Computed values

1. Pt₂NiSe₆ (space group C2/m), at 600 K: r2SCAN+rVV10 median group velocity of heat-carrying phonons along the direction of lowest thermal conductivity 0.91 km s⁻¹, median lifetime of heat-carrying phonons along the direction of lowest thermal conductivity 28 ps